Simulation summary

r²SCAN gives CsBi₃F₁₀ (cesium bismuth fluoride) (space group Fm3̄m, #225) a net magnetic moment of 0.00 μB/atom.

r²SCAN gives RuSi₃₇ (ruthenium silicide) (space group R3, #146) a net magnetic moment of 0.00 μB/atom.

LDA gives NaSrPd4 (space group Cmmm) a net magnetic moment of 0.00 μB/atom.

r²SCAN predicts that Ru₄AlSi₃ (ruthenium aluminum silicide) (space group P4/mmm, #123) has a net magnetic moment of 0.00 μB/atom.

r²SCAN gives Pb₂OF₂ (space group P4₂/nmc, #137) a net magnetic moment of 0.00 μB/atom.

r²SCAN gives Ba₆Nb₂O₁₁ (barium niobium oxide) (space group Cm, #8) a net magnetic moment of 0.00 μB/atom.

vdW-DF3-opt2 gives matlockite-type strontium bromide fluoride (space group P4/nmm, #129) a net magnetic moment of 0.00 μB/atom.

r2SCAN+rVV10 gives CaLa₄N₄H (space group I4/m, #87) a net magnetic moment of 0.00 μB/atom.

r²SCAN predicts that Ti2Pt3Al8 (space group P4/mmm) has a net magnetic moment of 0.00 μB/atom.

GGA-PBE gives NiAs-type platinum monobismuthide (space group P6₃/mmc, #194) a net magnetic moment of 0.00 μB/atom.

r²SCAN gives AcAlSi (actinium aluminum silicide) (space group Imma, #74) a net magnetic moment of 0.00 μB/atom.

vdW-DF-cx predicts that Ag2WSe4 (space group I-42m) has a net magnetic moment of 0.00 μB/atom.